La on Be's site in wurtzite BeO [P63mc] (charge +1) was studied in DFT (PBEsol), where its on-site spring constant k_min of lanthanum in the most compliant direction equals 24.8 eV/Å², its middle eigenvalue of the on-site force-constant matrix of La equals 24.8 eV/Å² and its La self-force constant along the stiffest principal axis equals 29.9 eV/Å².